{"compound": "elemental sulfur", "space_group": "P3_121", "system": "+2.4% (11-20) biaxial strain, out-of-plane dimension fixed", "method": "PBE+D4", "frequency of the lowest Γ-point optical mode (negative values denote imaginary frequencies) [cm-1]": 131.9}
{"compound": "GeSi2N4", "space_group": "R3m", "system": "+3% axial strain along [0001] at fixed cross-section", "method": "GFN1-xTB (tight binding)", "calculated bandgap [eV]": 2.3}
{"compound": "CoPtNi intermetallic", "space_group": "Imm2", "system": "+1.5% axial strain along [100] at fixed cross-section", "method": "vdW-DF-cx", "net spin moment [μB/atom]": 0.9}
{"compound": "tin tungsten sulfide SnWS4", "space_group": "P2/m", "system": "under 3 GPa", "method": "rev-vdW-DF2", "DOS near EF (about ±0.2 eV) [states/eV per atom]": 0.290}
{"compound": "ordered Ta0.5Nb0.5Ru3", "space_group": "P4/mmm", "system": "uniaxially strained by +0.75% along [100]", "method": "DFT (PBEsol)", "average volume per atom [Å3/atom]": 14}
{"compound": "PdPb2 intermetallic", "space_group": "I4/mcm", "system": "under 1.5 GPa", "method": "RPBE", "DOS near EF (about ±0.2 eV) [states/eV per atom]": 0.480}
{"compound": "zinc niobium vanadium oxide Zn2NbVO7", "space_group": "Ima2", "method": "DFT (r2SCAN)", "net spin moment [μB/atom]": 0.0}
{"compound": "scandium zinc carbide ScZn3C2", "space_group": "P6/mmm", "method": "PET-OMat-S (machine-learned potential)", "average volume per atom [Å3/atom]": 13}